Compound; Space group; System; Theory; Remark; ΔEf [eV]
Li4Cd2SiGeO8; Pm; neutral O vacancy (site 4 of 6), 32-atom cell, from the pure elements; r²SCAN+D3(BJ)-ATM; doubtful: it includes the strain energy of another functional's geometry; 4.03